compound & symmetry & method & bulk modulus [GPa] \\
\hline
Ni2FeTi3(PO4)6 & R3, no. 146 & r2SCAN+U & 139 \\
RbTb2Ag3Te5 & Cmcm & r2SCAN+rVV10 & 37 \\
SrAu2 & P6/mmm & r²SCAN & 59 \\
Ti4Co5Al intermetallic & P4/mmm, no. 123 & r²SCAN & 164 \\
La6ScGe2S14 & P3, no. 143 & r²SCAN & 63 \\
Ag3VSe2S2 & Cmm2, no. 35 & r2SCAN+rVV10 & 26 \\
alpha-Ta3P & - & r²SCAN & 231 \\
ZnGa2Al3 intermetallic & P-1, no. 2 & r²SCAN & 78 \\
BaZnGa6 intermetallic & P4/mmm, no. 123 & r²SCAN & 58 \\
YMn2Al2C (yttrium manganese aluminum carbide) & P4/mmm, no. 123 & r²SCAN & 103 \\
PdGeO4 & C2/m, no. 12 & r2SCAN+rVV10 & 88 \\
Ca4FeNi2C5 & C2/m & r²SCAN & 81 \\